First-principles data

We ran PBEsol + Boltzmann transport on hcp Ru(10-10) under a thin melt-quenched TaN layer (layer of 43 atoms per nm², mean of 2 samples, cut with its top layer 0.78 Å above the next, 92 Å² surface cell) (remark: the same calculation in r2SCAN missed its lab check; a learned potential made the layer) and found that its diffuseness 1 - p of electron scattering (share of drift momentum lost, 0 if specular) is 0.724, its added resistivity times thickness per surface of a thick film (averaged over current directions) is 4.91 μΩ cm nm, its added resistivity times thickness per surface of a thick film (current along [1-210]) is 6.42 μΩ cm nm and its added resistivity times thickness per surface of a thick film (current along [0001]) is 3.41 μΩ cm nm.
We ran r2SCAN on an O atom (bonded to 3 In; 3.65 Å from the defect) at an O vacancy (charge +2; the missing O was bonded to 1 In, 1 Ga and 1 Zn; nearest metals Zn at 2.1 Å, Ga at 2.4 Å, In at 2.5 Å, In at 3.0 Å and Zn at 3.0 Å) in a-InGaZnO (In:Ga:Zn = 4:2:3) (remark: not checked against measurements; a learned potential made the glass; without the cell's charged background, about 0.2 eV higher per unit of positive charge; with the core hole its sign may differ) and found that its initial-state O 1s binding-energy shift (relative to its element's mean in the defect-free film) is -0.45 eV and its initial-state O 1s binding-energy shift (relative to the same atom without the defect) is 0.04 eV.
When the reaction O-H* + Ru(dmpd)2 → O-Ru(dmpd)* + Hdmpd (Ru(dmpd)2 = bis(2,4-dimethylpentadienyl)ruthenium) on β-phase Si3N4(0001) covered by 6.0 OH and 6.0 NH per nm² (1.50 nm² supercell, gas pressure 10 Pa) is calculated with transition-state theory on ωB97M-V//r²SCAN+rVV10 (remark: r2SCAN+rVV10 missed its lab check on sticking probabilities; a lower path may exist; the saddle may be that of another motion; the slab has a lower form), the log10 of the net rate per site in s⁻¹, ignoring competing reactions (150 °C) is -4.6, the log10 of the net rate per site in s⁻¹, ignoring competing reactions (250 °C) is -3.6, the log10 of the net rate per site in s⁻¹, ignoring competing reactions (350 °C) is -3.1 and the log10 of the net rate per site in s⁻¹, ignoring competing reactions (450 °C) is -2.8.
When gaseous SiF3(hfac) (name: trifluoro(hexafluoroacetylacetonato)silane) is calculated with binary-encounter-Bethe (BEB) theory on Hartree-Fock orbitals with an ωB97M-V threshold (remark: not checked against measurements), the total electron-impact ionization cross section at 12 eV is 0.0786 Å², the total electron-impact ionization cross section at 15 eV is 0.399 Å², the total electron-impact ionization cross section at 20 eV is 1.55 Å², the total electron-impact ionization cross section at 30 eV is 6.90 Å², the total electron-impact ionization cross section at 50 eV is 13.8 Å² and the total electron-impact ionization cross section at 70 eV is 17.0 Å².
We ran LDA on wurtzite-type AlN (-1% biaxial strain in the (0001) plane of the film) (remark: the same calculation in r2SCAN+rVV10 missed its lab check) and found that its optical permittivity perpendicular to c is 4.42 and its optical permittivity along c is 4.66.
We ran transition-state theory on r²SCAN+rVV10 on the reaction WCl5 → WCl4* + Cl* at a full inhibitor layer of bis(dimethylamino)dimethylsilane (bound by SiMe2(NMe2)2 → SiC4H12N* + C2H6N*; 1.3 per nm²), less one molecule per cell, on clean tungsten (110) surface (1.48 nm² supercell, gas pressure 10 Pa) (remark: not checked against measurements; from a constrained structure, not a true saddle; with estimated vibrations) and found that its log10 of the reaction probability per collision (400 °C) is 0.0.
When silver diffusion by exchange with a vacancy in ruthenium aluminide (RuAl) (space group Pm-3m) (Ru-substitutional, in a pair with V_Ru, rich limits at Δμi = 0 or zero vacancy formation energy, whichever is reached first, without other compounds) is calculated with RPBE on r²SCAN geometries (remark: the same calculation in r2SCAN missed its lab check; an upper bound; diffusion in real samples may be far faster), the activation energy of diffusion with equilibrium vacancies (Ru-rich) is 3.65 eV and the activation energy of diffusion with equilibrium vacancies (Al-rich) is 2.38 eV.
We ran r²SCAN on r²SCAN+rVV10 geometries on a Cl atom (in Cl5W; bonded to W) of reacted WCl6 (split into Cl5W (on Ir) and Cl (on Ir)) on adsorbate-free Ir(111) (θ = 0.98 nm⁻²) (remark: other products may be lower) and found that its Bader charge of Cl (ground state) is -0.50 e.